bare Pnma-NiSi(010) (shortest cell edge along b), surface Ni atom (bonded to 4 Si, and to C and Co of the adsorbate; level with the adsorbate-free surface's top heavy atom) beside intact adsorbed CoCp(CO)2, surface coverage 0.89 nm⁻² by RPBE ΔSCF on r2SCAN+rVV10 geometries (remark: its lab check passed, but had no case like this; the thin slab distorts; the surface is metastable, as it has a lower form; partly dissociated, with a bond stretched by over 18%; a bond of the surface opens) -> nickel 2p3/2 core-electron binding energy shift (ΔCEBE) from the same level in the substrate -0.21 eV